First-principles data

## Zr6AlGaN2 in #38
MS1 results
density of states N(E) averaged over approximately EF ± 0.2 eV: 0.549 states/eV per atom

## Cs2AuRhCl6 in Fm-3m
PET-OMat-S (machine-learned potential) results
volume: 27.2 A^3/atom